First-principles data

rev-vdW-DF2 run on AlClI* → AlI* + Cl* over the clean Al-terminated D023-ZrAl3(110) surface finished: Al-Cl separation at the saddle point for the dissociating bond = 3.16 Å, absolute value of the transition-state imaginary frequency, frozen slab = 71 cm^-1, net Bader charge of the adsorbate at the transition state = -0.98 e, zero-point energy contribution to the forward activation barrier = -0.01 eV